| compound | symmetry | method | result |
|---|---|---|---|
| CuMgRhF6 | P42nm | r²SCAN | energy of formation -2.32 eV/atom |
| calcium cobalt scandium oxide (Ca₅Co₂Sc₂O₁₂) | C2, #5 | HSE | theoretical band gap 3.07 eV |
| gallium tin telluride (Ga₄SnTe₇) | Pmn2₁, #31 | r2SCAN+rVV10 | energy above hull 33 meV/atom; cohesive energy 3.10 eV/atom; density 5.38 g/cm³; formation energy with spin-orbit coupling -0.330 eV/atom |
| Cs₂CrN₅O₁₅ | P3₂21, #154 | r2SCAN+U | mean Bader charge (Cs) 0.95 e; mean Bader charge (Cr) 1.91 e; mean Bader charge (N) 0.90 e; mean Bader charge (O) -0.55 e |
| C₁₃H₁₀Cl₅NO | P1̄, #2 | r2SCAN+rVV10 | electron mass (at 5° from b) 2.4 m_e; electron mass (at 6° from a) 6.0 m_e |
| SrCu6Ga4 | P-6m2 | r²SCAN | volume 15.4 Å³/atom |
| GaSr₂SbP | P2₁/m, #11 | r2SCAN+rVV10 | mean interband ε2 from 800 to 2500 nm 3.8 |
| Ag-Ga-Al compound Ag₃GaAl₆ | P3̄m1, #164 | r²SCAN | plasma frequency 7.63 eV; rms Fermi velocity 10.9 ×10⁵ m/s; resistivity times mean free path 9.90 ×10⁻¹⁶ Ω m²; lowest plasma frequency 6.35 eV; highest plasma frequency 8.20 eV; resistivity times mean free path along best axis 8.77 ×10⁻¹⁶ Ω m² |